DFT results

Calculations on Cd2HfSnO6 (P4/m) with DFT (PBEsol) yield a CBM effective mass of 0.22 m_0.
Calculations on ordered In0.6Ga0.4P (No. 160) ((0001) in-plane biaxial strain of -3%) with GFN1-xTB (tight binding) yield an average volume per atom of 23.6 A^3/atom.